(101) Ag4 Ca1 Zn2 surface (I4/mmm, tetragonal), 12.5 Å film by DFT-PBEsol => specific surface energy 1.08 J m-2
Nb2 Ni1 S6 (C2/m, monoclinic), free-standing 2D crystal, 1 layer by rVV10 => cleavage energy Ecl 0.43 J m-2
Pu1 Zn2 (Fd-3m, cubic), Hf dopant on a Pu site, 1 in 8 by DFT-r2SCAN => substitution energy 0.35 eV
y-Y2Si2O7 by r²SCAN+rVV10 => calculated largest gap near EF 5.903 eV, calculated E_gap (HOMO-LUMO) 5.903 eV